Computed values

orthorhombic LaBiFe2O6 in Pmc21 | r²SCAN | total magnetic moment per atom: 0.00 μ_B/atom
monoclinic Cu2ZnRuO4 in C2/m | r²SCAN | total magnetic moment per atom: 0.00 μ_B/atom
BeSn2N2 in P-4m2 | r2SCAN+rVV10 | total magnetic moment per atom: 0.00 μ_B/atom
wurtzite-derived BeCN2 | r2SCAN+rVV10 | total magnetic moment per atom: 0.00 μ_B/atom